Simulation summary

- Mo2V2S5Te3 (space group P3m1), neutral vacancy on the Mo sublattice (next to 6 S), 36-atom cell: r²SCAN density of states within about 0.4 eV of the Fermi energy 0.383 states/eV per atom, spin polarisation near the Fermi level 1.07 %, net spin magnetisation per cell 6.103 Bohr magnetons, largest single-site spin moment (m_max) 1.149 Bohr magnetons
- SrCa11 (space group P4/mmm), neutral vacancy on the Ca sublattice (site 2 of 5), 24-atom cell: r²SCAN density of states within about 0.4 eV of the Fermi energy 1.126 states/eV per atom